Compound, Symmetry, Method, Excess enthalpy over a mechanical mixture of C2/m Rb2BaCd2Se4 and C2/m Rb2BaCd2S4 [meV atom⁻¹]
Cd2BaRb2Se2S2, "Cm, no. 8", HSE06 hybrid DFT, 1.994